DFT results

## Pr2FeAlN4 in P21/m
r2SCAN results
remark: 4f moments left out
magnetic moment: 0.00 μB/atom

## KHf2V3O12 in R-3c
r²SCAN+U results
magnetic moment: 0.00 μB/atom

## MgSnO2 in Pca21
r²SCAN+rVV10 results
magnetic moment: 0.00 μB/atom

## ZrPt3 in R-3m
r²SCAN+rVV10 results
magnetic moment: 0.00 μB/atom

## alpha-cristobalite SiO2 in P41212
r2SCAN results
magnetic moment: 0.00 μB/atom

## Cu3H2 in R-3c
r2SCAN results
magnetic moment: 0.00 μB/atom

## ZrTa2O7 in C2
r2SCAN results
magnetic moment: 0.00 μB/atom

## Mg5HgGa2 in I4/mcm
r2SCAN results
magnetic moment: 0.00 μB/atom